First-principles data

| Formula | Space group | System | Theory | Result |
|---|---|---|---|---|
| NbMo8 | I4/mmm | -0.5% biaxial strain in the (001) plane | GGA-PBEsol | DOS within ~0.2 eV of EF 0.563 states/eV per atom; energy difference ΔE with respect to the unstrained lattice 1.283 meV per atom; average in-plane stress (tensile positive) -2.700 GPa |
| Co2SiGe | Cm | +1.6% uniaxial strain along [001] | GGA-PBEsol | DOS within ~0.2 eV of EF 0.533 states/eV per atom; energy difference ΔE with respect to the unstrained lattice 2.727 meV per atom; uniaxial normal stress (compression negative) 4.519 GPa |